| compound | system | theory | remark | result |
|---|---|---|---|---|
| a free-standing (111) film of 2 cation layers cut from non-polar orthorhombic (Pbcn) ZrO2 | indexed on a 5.0 × 5.6 × 5.2 Å cell, bare | r2SCAN+rVV10 | not checked against measurements; the Pbcn crystal isn't quite a minimum; it may have no barrier to the lower form; only metastable | surface energy per unit area (mean of both faces) 1.49 J/m^2; energy difference E − E_m (m: bulk monoclinic P21/c phase) 1260.7 meV per cation; energy relative to the most stable structure found for this film 74 meV per cation; unsigned vacuum potential jump ΔV_vac between opposite faces 0.00 eV |
| free-standing Hf0.5Zr0.5O2 slab (parent phase: monoclinic P21/c, orientation: (001), cation layers: 6) | 2 HCl adsorbed on each side of the slab per 27 Å² cell, alternating Hf and Zr cation planes | r2SCAN on r2SCAN+rVV10 geometries | not checked against measurements | surface energy per unit area (mean of both faces, relative to the crystal and free HCl at 0 K) -0.10 J/m^2; E_form from bulk monoclinic P21/c and free molecular HCl at 0 K -28.8 meV per cation; relative energy of the parent bulk polymorph, referenced to bulk monoclinic P21/c 0.3 meV per cation; energy of adsorption on the initially bare film, per HCl (negative when energetically favoured) -1.474 eV |
| free-standing (111) slab of polar orthorhombic (Pca21) HfO2 with 5 cation layers | polarization along c, 1 NH2⁻ adsorbed on the positive surface and 1 H⁺ on the negative surface per 45 Å² cell | r2SCAN+rVV10 | not checked against measurements | surface energy per unit area (mean of both faces, relative to the crystal and free NH3 at 0 K) 1.36 J/m^2; E_form from bulk monoclinic P21/c and free molecular NH3 at 0 K 427.1 meV per cation; relative energy of the parent bulk polymorph, referenced to bulk monoclinic P21/c 44.8 meV per cation; E(products) − E(reactants) per pair of charges put on the faces when the bare slab takes up NH3 -2.240 eV |